With rev-vdW-DF2, we obtain for CHOH on the (111) surface of iridium precovered with 7.8 CO species per nm² (1.03 nm² cell) (remark: the layer rearranges into a higher form than its reference, and a lower one may exist) a shortest bond from adsorbate C to surface Ir of 1.92 Å, a C-H bond length within the adsorbate of 1.10 Å, a C-O bond length within the adsorbate of 1.31 Å and a O-H bond length within the adsorbate of 0.99 Å.